DFT results

Crystal & Symmetry & System & experimental value & Functional & Result \\
\hline
BiSc$_{5}$Te$_{4}$ & Immm & - & - & r²SCAN+rVV10 & formation energy -1.2 eV/atom \\
NiTe & R3m & - & NiTe (NiAs type, P63/mmc): density 8.08 g/cm³ (powder, pycnometry); NiTe (P63/mmc): cohesive energy 660 kJ/mol, or 3.42 eV per atom (heats of formation) & DFT (r2SCAN) & density ρ 8.09 g/cm^3; signed distance to the hull of all other phases (positive above) 4 meV atom⁻¹; crystal binding energy relative to isolated atoms 3.65 eV/atom; density of states at the Fermi level 0.53 per eV per atom \\
RbLa$_{7}$Cu$_{16}$O$_{32}$ & P2 & - & - & r²SCAN+U & bulk modulus K 145 GPa \\
Sc5Ir4Ga & P4/m & (100) surface & - & DFT (r2SCAN) & E$_{surf}$ 1.8 J m-2 \\
Li$_{3}$InV$_{2}$O$_{8}$ & R3 & - & - & DFT (r2SCAN) & shear modulus G 26 GPa; elastic modulus 69 GPa \\
BaAg$_{3}$Sb$_{2}$ & C2/m & - & - & r²SCAN+rVV10 & degree of elongation of the equilibrium particle shape 1.08; equilibrium morphology flatness 1.14; fractional area of the dominant set of symmetry-equivalent faces on the Wulff polyhedron 18 %; ⟨γ⟩_Wulff 0.69 J m-2; formation energy ΔE$_{f}$ for a 5 nm crystallite -0.318 eV/atom; Wadell sphericity of the Wulff polyhedron 0.94 \\
Rb$_{2}$B$_{3}$C$_{13}$ & P6/mmm & - & - & DFT (r2SCAN) & bulk modulus K 97 GPa \\
Be4CdPo3Te2 & Imm2 & - & - & DFT (r2SCAN) & volume 26 Å³/atom \\
ordered In$_{0.5}$Al$_{0.5}$Se$_{0.375}$S$_{0.625}$ & Cc & - & - & DFT (r2SCAN) & calculated band gap 1.9 eV \\
Ba$_{3}$TiO$_{4}$(O$_{2}$) & I4/mcm & - & - & hybrid DFT (HSE06) & calculated band gap 4.5 eV \\
YCuSe$_{2}$ & P3m1 & - & - & DFT (r2SCAN) & hydrogenic donor binding energy 68.4 meV; a$_{B}$* of a hydrogen-like donor 7.1 angstrom; static dielectric constant for point-charge screening 14.7 \\
CoAl$_{3}$O$_{6}$ & Ia$\bar{3}$ & - & - & DFT (r2SCAN) & bulk modulus K 243 GPa \\
TaFeB & P-62m & - & - & DFT (r2SCAN) & bulk modulus K 263 GPa \\
InO(NO$_{3}$) & P2$_{1}$/c & (100)-oriented surface & - & r²SCAN+rVV10 & E$_{vac}$ − E$_{CBM}$ (semilocal DFT) 5.48 eV; VBM depth below vacuum (semi-local functional) 8.45 eV \\
WIr8Tl & Cmmm & - & - & DFT (r2SCAN) & density ρ 19.67 g/cm^3; signed distance to the hull of all other phases (positive above) 106 meV atom⁻¹; crystal binding energy relative to isolated atoms 6.75 eV/atom; density of states at the Fermi level 0.65 per eV per atom \\
GaAl$_{12}$ & R$\bar{3}$m & - & - & DFT (r2SCAN) & formation energy 0.0 eV/atom \\